Compound & Case & Functional & Result \\
\hline
gaseous YCl2(OSiMe3) & - & PBE0-D3(BJ) & Y-Cl distance (centre to ligand) 2.462 Å; Y-O distance (centre to ligand) 1.986 Å; intrinsic atomic orbital charge on the central Y 1.38 e; Bader charge on the central Y 2.20 e \\
gaseous YCl3(NHMe2) & name: trichloro(dimethylamine)yttrium & ωB97X-D3(BJ) & Y-Cl distance (center to ligand) 2.466 Å; Y-N distance 2.388 Å; smallest Cl-Y-Cl angle 118 degrees; largest Cl-Y-Cl angle 119 degrees; smallest Cl-Y-N angle 95 degrees; largest Cl-Y-N angle 96 degrees \\
gaseous YCl3(C2H4) & name: trichloro(ethylene)yttrium & ωB97X-D3(BJ) & Y-Cl distance (center to ligand) 2.447 Å; shortest Y-C distance (center to ligand) 2.814 Å; longest Y-C distance (center to ligand) 2.819 Å; smallest C2H4-Y-Cl angle 93 degrees; largest C2H4-Y-Cl angle 98 degrees; smallest Cl-Y-Cl angle 118 degrees \\